- amorphous InGaZnO_x (In/Ga/Zn molar ratio 1/1/4), O atom (neighbours Ga at 1.85 Å (which has 4 O), Zn at 1.99 Å (4 O), Zn at 2.06 Å (4 O), Zn at 2.40 Å (4 O); 2.82 Å from the defect) at an O vacancy (charge 0; the missing O was bonded to 2 Ga and 1 Zn; nearest metals Ga at 1.4 Å, Ga at 1.6 Å, Zn at 1.7 Å, Ga at 3.1 Å and Ga at 3.5 Å): LAK ΔSCF on r2SCAN geometries (remark: not checked against measurements; a learned potential made the glass) ΔE_B(O 1s) with respect to the pristine-film O average 0.03 eV
- I⁻ + SnI⁺ ion-pair channel of gas-phase SnI2 under electron impact: r2SCAN-D4//ωB97X-D3(BJ) (remark: not checked against measurements) thermochemical threshold E_th(0 K) 6.73 eV
- orthorhombic Mo2NiB2, r²SCAN geometry, a < b < c setting: r2SCAN + SOC + Boltzmann transport with a constant mean free path (remark: the same calculation in r2SCAN missed its lab check) weak-field ordinary Hall coefficient at 295 K with the magnetic field along the a axis 2.60 ×10⁻¹⁰ m³/C, ordinary R_H at 295 K (H ∥ b, low-field limit, negative if electron-like) -5.07 ×10⁻¹⁰ m³/C, ordinary Hall coefficient R_0 in the low-field limit (T = 295 K, H ∥ c, negative for electrons) 3.49 ×10⁻¹⁰ m³/C, directionally averaged low-field Hall coefficient R_0 at T = 295 K 0.339 ×10⁻¹⁰ m³/C
- GaBr2 + H channel of gas-phase GaHBr2 dissociation: B2GP-PLYP-D3(BJ)//ωB97X-D3(BJ) (remark: not checked against measurements) bond dissociation energy (BDE) at 0 K 3.09 eV
- GaP (space group F-43m, no. 216), interstitial Cu atom at an intrinsic stacking fault (ISF) on (111), q = +1: HSE06 on r2SCAN geometries (VASP) (remark: not checked against measurements; uncertain by about 0.005 eV from the potential step across the fault) minimum segregation energy over sites in the planar fault, for the side of the polar fault on which the defect has the lower energy, negative if bound to the fault 0.112 eV, minimum segregation energy over sites near the planar fault, for the side of the polar fault on which the defect has the lower energy, negative if bound to the fault -0.013 eV
- Si2N2O (space group Cmc21, no. 36), N vacancy, charge +2, spin 1/2, about C1 symmetry, nucleus: Si with 1 O at 1.67 Å and 3 N at 1.71 to 1.72 Å, 5.17 Å from the atom with the most spin: PBEsol on HSE06 geometries (remark: this charge is never the stable one) local spin population from Voronoi analysis 0.004 electrons
- interstitial of Te within the atomic layer of free-standing single-layer GaTe: r2SCAN+rVV10 preferred charge state when the Fermi level lies at the middle of the band gap 0.00 e
- 3C-SiC, complex of the C vacancy and the H interstitial, minimum-energy configuration at every charge state: HSE06 (remark: not checked against measurements) trace of the relaxation volume tensor for q = +1, E_F at the VBM 0.8 Å^3, relaxation volume ΔV_rel of the +1 charge state, Fermi energy at the conduction band edge 0.4 Å^3, lower bound over defect orientations of the formation energy change per unit tensile biaxial strain in the (001) plane, charge +1, Fermi level at VBM -111 meV/%, largest (most positive) strain derivative of the formation energy among defect orientations, (001) biaxial tension, charge state +1, Fermi level at the valence band maximum 175 meV/%, strain sensitivity of the defect formation energy under [110] uniaxial tensile stress, signed minimum over orientations (q = +1, Fermi level at VBM) -59 meV/%, upper limit over orientations of the formation energy vs. tensile strain slope, uniaxial stress along [110], charge +1, Fermi energy at the valence band edge 124 meV/%
- gaseous CrO3, name: chromium trioxide: r2SCAN-D4//ωB97X-D3(BJ) (remark: not checked against measurements; the double hybrid and the other functionals disagree) VIE 11.65 eV, EA_v 3.30 eV, adiabatic electron affinity EA_ad 3.61 eV, first VDE of the corresponding monoanion 3.72 eV
- MgRuSn4 (space group I4/mcm, no. 140), cell and coordinates from the r²SCAN meta-GGA: r2SCAN + SOC G/A (ballistic) across (001) 0.233 ×10¹⁵ S/m², G/A (ballistic) across (100) 0.101 ×10¹⁵ S/m², G/A (ballistic) across (110) 0.110 ×10¹⁵ S/m², G/A (ballistic) across (101) 0.163 ×10¹⁵ S/m², G/A (ballistic) across (111) 0.150 ×10¹⁵ S/m²
- the gas-phase oxidative addition RhCl(PF3)2 + CH3CH2I → Rh(C2H5)ClI(PF3)2: ωB97X-D3(BJ) entropy change of the reaction at 298 K and 1 bar -188.4 J/(mol K), ZPE correction to ΔH_rxn 4.3 kJ mol⁻¹
- reaction Si(CH3)2(N(C(CH3)(NCH3))(CH3))* → Me-amd* + Si(CH3)2* on Ru(0001), Me-amd: N,N'-dimethylacetamidinate: harmonic transition-state theory on optB88-vdW//rev-vdW-DF2 (remark: the same calculation in rev-vdW-DF2 missed its lab check on barriers) decadic logarithm of the forward rate coefficient in s⁻¹ at 200 °C 10.1, decadic logarithm of the forward rate coefficient in s⁻¹ at 300 °C 10.8, decadic logarithm of the forward rate coefficient in s⁻¹ at 400 °C 11.3, log10 of the backward rate constant in site⁻¹ s⁻¹ at 300 °C and unit coverages 7.3
- a-Si3N4 surface bearing 4.3 NH2 groups and 4.3 NH groups per nm², reaction N-H* + MoO2Cl2 → N-MoO2Cl* + HCl at a full inhibitor layer of butyltrihydroxysilane (bound by Si(nBu)(OH)3 + NH2* → SiC4H11O3* + NH3; 3.4 per nm²), at a gas pressure of 10 Pa, in a 1.16 nm² simulation cell: transition-state theory on ωB97M-V//r2SCAN+rVV10 (remark: not checked against measurements; an unconfirmed saddle; its edge-sharing tetrahedra may be unusually reactive; one patch of a glass that a learned potential made; the slab has a lower form; with estimated vibrations) common logarithm of the forward reaction rate coefficient (per second, from the adsorbed state) at 400 °C -4.0
- SnO2 (P42/mnm) with Ge on 4.17% of the Sn sites (1.1×10²¹ cm⁻³), periodic array of neutral dopants, at the undoped r2SCAN lattice, no spin-orbit coupling: TASK on r2SCAN geometries (remark: the same calculation in HSE06 missed its lab check) theoretical bandgap shift upon doping, measured between the host-like band edges -0.144 eV
- interstitial O at the coincidence interface of B20 CoSi(001) with Ta-terminated WC-type TaN(0001), one solute atom per 1.54 nm², matched at 8:21 surface cells, rotated by 0°, TaN strained by -0.5% and -1.5%: RPBE (remark: the same calculation in r2SCAN missed its lab check; an idealized interface, with no sites tried inside the TaN; the interface was relaxed in a higher electronic state; the host has moments that may be an artifact; the conductor would break within itself first) change in ideal work of separation per segregant atom, Rice-Wang thermodynamic model, segregant on the CoSi fracture surface (negative if embrittling) -0.43 eV
- Al(CH3)2_ads + MoO2F2_ads → Al(CH3)2F_ads + MoO2F_ads over Mo(110): rev-vdW-DF2 (remark: this method missed its lab check; only an estimate, as no saddle converged) activation barrier with respect to the separately adsorbed reactants 0.38 eV
- polar orthorhombic (Pca21) Hf0.5Zr0.5O2 with Ba on 3.12% of the cation sites and compensating vacancies on 1.56% of the O sites, (001) film at +2% biaxial strain, one quasi-random Zr16Hf15BaO63 cell: PBEsol (remark: not checked against measurements) unit-cell edge length a 5.368 Å, unit-cell dimension along the b axis 5.138 Å, c lattice parameter 5.025 Å
- ZrO2:Be (3.12 cat%) in the monoclinic P21/c phase with compensating V_O on 1.56% of sites, in-plane lattice fixed to the polar phase's (111) plane at 0% biaxial strain, most stable orientation of this phase, one Zr31BeO63 special quasirandom structure: r2SCAN (remark: not checked against measurements; the monoclinic phase is strongly distorted) pseudocubic lattice parameter, shortest axis 5.117 Å, pseudocubic lattice parameter b_pc, with a_pc ≤ b_pc ≤ c_pc 5.198 Å, max(a_pc, b_pc, c_pc) 5.404 Å
- anatase TiO2, Fe substitutional on Ti, charge -1, spin 5/2, about D2d symmetry, nucleus: O with 2 Ti at 1.88 to 1.95 Å and 1 Fe at 1.98 Å, 1.98 Å from the atom with the most spin, mean of 4 alike: PBEsol on HSE06 geometries isotropic hyperfine parameter a for ¹⁷O -13.5 MHz, electron–nuclear dipolar coupling constant T for ¹⁷O (A∥ = A_iso + 2T) -1.85 MHz, ¹⁷O C_Q -1.47 MHz, local spin population from Voronoi analysis 0.116 electrons
- NiAs-type IrSn, cell and coordinates from the r²SCAN meta-GGA: HSE06 G/A (ballistic) across (0001) 0.579 ×10¹⁵ S/m², G/A (ballistic) across (10-10) 0.724 ×10¹⁵ S/m², G/A (ballistic) across (11-20) 0.712 ×10¹⁵ S/m², G/A (ballistic) across (10-11) 0.674 ×10¹⁵ S/m²
- Ge-doped InAs (F-43m, 2.8×10²⁰ cm⁻³, 1.56% of In sites substituted), neutral dopant repeated periodically, cell clamped at the dopant-free r2SCAN+rVV10 lattice, SO coupling ignored: r2SCAN (remark: the same calculation in HSE06 missed its lab check) optical band gap widening of the undoped host with the same number of electrons in the rigid-band model 1.291 eV, optical mass m_opt of the unperturbed host bands filled to the same electron concentration 0.233 m_e, bare plasma energy for the same number of electrons in the rigid bands of the undoped host 1.28 eV
- Mo-substitutional Pd in freestanding ML 2H-MoTe2: r2SCAN+rVV10 preferred charge state when the Fermi level lies at the middle of the band gap 0.00 e
- gaseous Rh(OH), name: hydroxorhodium: ωB97X-D3(BJ) interatomic distance d(Rh-O) 1.911 Å
- amorphous InGaZnO4 (cooled at 3 K/ps), O atom (bonded to 1 In, 2 Ga and 1 Zn at 1.83 to 2.28 Å), defect-free, quenched sample 5: r2SCAN (remark: such values missed their lab check; a learned potential made the glass) C_Q (e²qQ/h) of ¹⁷O -3.90 MHz, quadrupolar asymmetry 0.50